First-principles data

1. triclinic Cr2 F7 Fe3 O7 in P$\bar{1}$: PBE computed least direct gap 0.70 eV
2. rhombohedral Au3 Cs3 P2 in R$\bar{3}$m: r²SCAN computed least direct gap 1.53 eV